transition-state theory on r²SCAN+rVV10 run on amorphous SiO2 with 4.1×10¹⁴ OH/cm², bis(ethylcyclopentadienyl)ruthenium adsorbed on a full inhibitor layer of dichlorodimethylsilane (bound by SiMe2Cl2 + H* → SiC2H6Cl* + HCl; 2.8 per nm²), 1.45 nm² surface unit cell, gas-phase pressure of 10 Pa (remark: not checked against measurements; one patch of a glass that a learned potential made; the slab has a lower form; with estimated vibrations) finished: base-10 logarithm of the equilibrium fractional coverage of the intact adsorbate at 250 °C, without reactions = -9.2
transition-state theory on HSE06-D3(BJ)//r²SCAN+rVV10 run on β-Si3N4(0001) with 6.0 OH and 6.0 NH per nm², tetrakis(dimethylamido)hafnium adsorbed on a full inhibitor layer of (dimethylamino)trimethylsilane (bound by SiMe3(NMe2) + H* → SiC3H9* + C2H7N; 2.0 per nm²), less one molecule per cell,, 1.50 nm² cell, gas at 10 Pa (remark: not checked against measurements; the slab has a lower form; with estimated vibrations) finished: base-10 logarithm of the equilibrium fractional coverage of the intact adsorbate at 250 °C, without reactions = -3.1
transition-state theory on optB88-vdW//r²SCAN+rVV10 run on bare W(110), (cyclopentadienyl)tris(dimethylamido)hafnium adsorbed on a full inhibitor layer of iodoethane (bound by EtI → C2H4* + I* + ½ H2; 2.7 per nm²), 1.48 nm² cell, gas at 10 Pa (remark: not checked against measurements; with estimated vibrations) finished: base-10 logarithm of the equilibrium fractional coverage of the intact adsorbate at 250 °C, without reactions = -7.3
transition-state theory on optB88-vdW//r²SCAN+rVV10 run on amorphous Al2O3 with 7.2 OH per nm², MoO2Cl2 adsorbed on a full inhibitor layer of hexafluoroacetylacetone (enol) (bound by Hhfac + OH* → C5HO2F6* + H2O; 2.7 per nm²), less one molecule per cell,, 1.11 nm² cell, gas at 10 Pa (remark: not checked against measurements; one patch of a glass that a learned potential made; the slab has a lower form; with estimated vibrations) finished: base-10 logarithm of the equilibrium fractional coverage of the intact adsorbate at 400 °C, without reactions = -9.8
transition-state theory on optB88-vdW//r²SCAN+rVV10 run on bare Ru(0001) slab, AlCl3 adsorbed on a full inhibitor layer of (dimethylamino)trimethylsilane (bound by SiMe3(NMe2) → SiC5H14N* + ½ H2; 1.9 per nm²), less one molecule per cell,, 1.57 nm² surface unit cell, gas-phase pressure of 10 Pa (remark: not checked against measurements; with estimated vibrations) finished: base-10 logarithm of the equilibrium fractional coverage of the intact adsorbate at 250 °C, without reactions = 0.0
transition-state theory on r²SCAN+rVV10 run on amorphous HfO2 with 6.7×10¹⁴ OH/cm², dimethylbis(methylcyclopentadienyl)hafnium adsorbed on a full inhibitor layer of acetic acid (bound by AcOH + OH* → C2H3O2* + H2O; 6.7 per nm²), 1.19 nm² surface unit cell, gas-phase pressure of 10 Pa (remark: not checked against measurements; one patch of a glass that a learned potential made; with estimated vibrations) finished: base-10 logarithm of the equilibrium fractional coverage of the intact adsorbate at 250 °C, without reactions = -7.3
transition-state theory on rev-vdW-DF2//r²SCAN+rVV10 run on bare Cu(111), tricarbonyl(trimethylenemethane)ruthenium adsorbed on a full inhibitor layer of diethyl sulfide (bound by Et2S → C4H9S* + ½ H2; 2.7 per nm²), less one molecule per cell,, 1.48 nm² cell, gas at 10 Pa (remark: not checked against measurements; the inhibitors move aside, over an unknown barrier; with estimated vibrations) finished: base-10 logarithm of the equilibrium fractional coverage of the intact adsorbate at 250 °C, without reactions = -11.0
transition-state theory on r²SCAN+rVV10 run on clean (100) surface of TiN, bis(ethylbenzene)molybdenum adsorbed on a full inhibitor layer of acetylacetone (enol) (bound by Hacac → C5H7O2* + ½ H2; 3.4 per nm²), 1.78 nm² surface unit cell, gas-phase pressure of 10 Pa (remark: not checked against measurements; with estimated vibrations) finished: base-10 logarithm of the equilibrium fractional coverage of the intact adsorbate at 250 °C, without reactions = -8.9